When the (F<sub>O</sub>–Y<sub>Zr</sub>) defect complex in ordered Hf<sub>0.5</sub>Zr<sub>0.5</sub>O<sub>2</sub> [Pc, monoclinic] (polar orthorhombic phase, Hf and Zr in alternate (001) planes, charge -1, spin 1/2, on the O site with 1 Hf and 2 Zr at a mean 2.11 Å, about C1 symmetry, nucleus: Zr with 7 O at 2.07 to 2.22 Å, 3.33 Å from the atom with the most spin) is calculated with DFT-HSE06 (remark: hardly checked against measurements for such a metal; this charge is never the stable one; much of the isotropic part may be the PAW potential's error; the isotropic part is numerically unsure by about 3 MHz; the orbital term is left out, and may be large; the isotropic part lacks core polarization), the isotropic ⁹¹Zr hyperfine coupling a is 18.5 MHz. When the (Sc<sub>Zr</sub>–H<sub>i</sub>) defect complex in monoclinic ZrO<sub>2</sub> (charge -1, spin 1/2, about C1 symmetry, nucleus: Zr with 7 O at 2.09 to 2.26 Å, 3.35 Å from the atom with the most spin) is calculated with DFT-HSE06 (remark: hardly checked against measurements for such a metal; this charge is never the stable one; much of the isotropic part may be the PAW potential's error; the isotropic part is numerically unsure by about 3 MHz; the orbital term is left out, and may be large; the isotropic part lacks core polarization), the isotropic ⁹¹Zr hyperfine coupling a is 26.3 MHz. We ran PBEsol on HSE06 geometries on the (La<sub>Zr</sub>–H<sub>i</sub>) defect complex in zircon (ZrSiO<sub>4</sub>) (charge -1, spin 1/2, about C1 symmetry, nucleus: Zr with 8 O at 2.15 to 2.36 Å, with the most spin) (remark: hardly checked against measurements for such a metal; this charge is never the stable one; much of the isotropic part may be the PAW potential's error; the isotropic part is numerically unsure by about 3 MHz; the orbital term is left out, and may be large; the isotropic part lacks core polarization) and found that its isotropic ⁹¹Zr hyperfine coupling a is 98.6 MHz. We ran PBEsol on HSE06 geometries on the (Sc<sub>Hf</sub>–Zr<sub>Hf</sub>) defect complex in m-HfO<sub>2</sub> (charge +1, spin 1, about C1 symmetry, nucleus: Zr with 7 O at 2.04 to 2.28 Å, part of the defect, 4.53 Å from the atom with the most spin) (remark: the isotropic part is numerically unsure by about 3 MHz; the isotropic part lacks core polarization) and found that its isotropic ⁹¹Zr hyperfine coupling a is 1.36 MHz.